{"compound": "bare TiN(100)", "system": "bis(ethylcyclopentadienyl)ruthenium adsorbed on a full inhibitor layer of CF3COOH (bound by CF3COOH → C2O2F3* + ½ H2; 5.6 per nm²), less one molecule per cell,, 1.78 nm² cell", "method": "transition-state theory on r2SCAN+rVV10", "remark": "not checked against measurements; with estimated vibrations", "Arrhenius desorption activation energy of the intact molecule at 250 °C [eV]": 0.57, "log10 of the prefactor of molecular desorption in s⁻¹ at 250 °C": 18.2, "log10 k_des (k_des in s⁻¹) for desorption of the intact molecule at 150 °C": 11.4, "log10 k_des (k_des in s⁻¹) for desorption of the intact molecule at 250 °C": 12.8}